Computed values

[rev-vdW-DF2] bare Mo(110), ordered monolayer of the carboxylic acid C12H24O3 (R-COOH → RCOO* + ½ H2, R = 11-hydroxyundecyl), 4.77 molecules per nm², 1 per cell (remark: this kind of calculation missed its lab check; such changes were mostly too negative; a carboxylate has bent over, and binds through its carbon too): Φ_coated − Φ_uncoated = -0.31 eV